First-principles data

Within PBEsol on r2SCAN geometries, boron in place of an titanium atom in amorphous Ti$_{35}$Al$_{15}$N$_{50}$ (mean over sites) (remark: not checked against measurements; a learned potential made the glass; some hops don't start from their lowest state; only 2 sites gave a value; sites were chosen for an easy hop of the host's atom) is found to have a migration barrier into a neighboring Ti vacancy of 0.83 eV.